Crystal & Space group & Method & Remark & G_H [GPa] & Voigt-Reuss-Hill Poisson ratio ν_VRH & Longitudinal sound velocity v_l (polycrystalline) [km s⁻¹] & Transverse sound velocity v_t of the polycrystalline aggregate [km s⁻¹] & Elastic-constant Debye temperature T_D [K] \\
\hline
cubic TiRu3 & Pm-3m & HSE06 & doubtful & 129.2 & 0.302 & 6.552 & 3.492 & 484.7 \\